First-principles data

Within r²SCAN, Ag4MgSr2Ge3 in No. 115 is found to have a 400–700 nm absorption cross section per volume of a sphere in water in the small-particle limit of 26 μm²/μm³ and a 700–1350 nm absorption cross section per volume of a sphere in water in the small-particle limit of 6.9 μm²/μm³.
Within r²SCAN, Co2Zr2Mg in No. 127 is found to have a 400–700 nm absorption cross section per volume of a sphere in water in the small-particle limit of 13 μm²/μm³ and a 700–1350 nm absorption cross section per volume of a sphere in water in the small-particle limit of 4.8 μm²/μm³.
Within r²SCAN, AgPdMg in No. 194 is found to have a 400–700 nm absorption cross section per volume of a sphere in water in the small-particle limit of 32 μm²/μm³ and a 700–1350 nm absorption cross section per volume of a sphere in water in the small-particle limit of 1.2 μm²/μm³.
Within r2SCAN+rVV10, Bi5In5Ca2 in No. 12 is found to have a 400–700 nm absorption cross section per volume of a sphere in water in the small-particle limit of 12 μm²/μm³ and a 700–1350 nm absorption cross section per volume of a sphere in water in the small-particle limit of 3.4 μm²/μm³.
In2ZnPd9 in No. 123 was studied in r²SCAN, where its 400–700 nm absorption cross section per volume of a sphere in water in the small-particle limit equals 17 μm²/μm³ and its 700–1350 nm absorption cross section per volume of a sphere in water in the small-particle limit equals 5.2 μm²/μm³.
Within r²SCAN, Ba2NiPtN in P4/mmm is found to have a 400–700 nm absorption cross section per volume of a sphere in water in the small-particle limit of 17 μm²/μm³ and a 700–1350 nm absorption cross section per volume of a sphere in water in the small-particle limit of 4.9 μm²/μm³.
Within r²SCAN, Ca2AgGe3 in Fmmm is found to have a 400–700 nm absorption cross section per volume of a sphere in water in the small-particle limit of 11 μm²/μm³ and a 700–1350 nm absorption cross section per volume of a sphere in water in the small-particle limit of 5.4 μm²/μm³.
ZrInS2 in No. 166 was studied in r2SCAN+rVV10, where its 400–700 nm absorption cross section per volume of a sphere in water in the small-particle limit equals 27 μm²/μm³ and its 700–1350 nm absorption cross section per volume of a sphere in water in the small-particle limit equals 6.9 μm²/μm³.